Calculated properties

1. Nb₃VO₈ [C2/m, #12]: r2SCAN-L (remark: doubtful: it includes the strain energy of another functional's geometry) mixing enthalpy with respect to Cmcm VO₂ and Cmcm NbO₂ -59.19 meV per atom
2. NbV₃O₈ [C2/m, #12]: SevenNet-0 (machine-learned potential) (remark: doubtful: the cell and its end members may not have kept one structure) mixing enthalpy with respect to Cmcm VO₂ and Cmcm NbO₂ -31.4 meV per atom